compound	space group	system	method	remark	net spin magnetic moment per cell [μB]	maximum local spin moment [μB]
ordered Sc0.75In0.25N	No. 65	C atom occupying a N lattice site (next to 1 In and 5 Sc), with 6.25% carbon	vdW-DF-cx	doubtful	0.271	0.069
AsGa6P5	No. 156	neutral P monovacancy (site 2 of 5), periodic cell with 36 atoms	r2SCAN meta-GGA	doubtful	0.250	0.022
ordered In1.5Ga0.5O3	No. 146	N atom occupying an O lattice site (site 2 of 2), site fraction 1/24	r2SCAN meta-GGA	-	1	0.644
ordered Ga0.75Al0.25As	No. 38	neutral interstitial As, periodic cell with 32 atoms	GGA-PBEsol	doubtful	0.333	0.040